clean Ru(0001) surface, reaction [C2H3O2]* + MoO2Cl2 → Cl* + [C2H3O2]MoO2Cl* at a full inhibitor layer of acetic acid (bound by AcOH → C2H3O2* + ½ H2; 7.6 per nm²), 1.57 nm² surface unit cell / optB88-vdW//r2SCAN+rVV10 (remark: not checked against measurements) / adsorbed-product state energy with respect to the isolated reactants: 0.35 eV
clean Mo(110) surface, reaction [C5H7O2]* + Mo(NtBu)2(NMe2)2 → NMe2* + [C5H7O2]Mo(NtBu)2(NMe2)* (Mo(NtBu)2(NMe2)2 = bis(tert-butylimido)bis(dimethylamido)molybdenum) at a full inhibitor layer of acetylacetone (enol) (bound by Hacac → C5H7O2* + ½ H2; 3.3 per nm²), less one molecule per cell,, 1.54 nm² surface unit cell / optB88-vdW//r2SCAN+rVV10 (remark: not checked against measurements) / adsorbed-product state energy with respect to the isolated reactants: 0.21 eV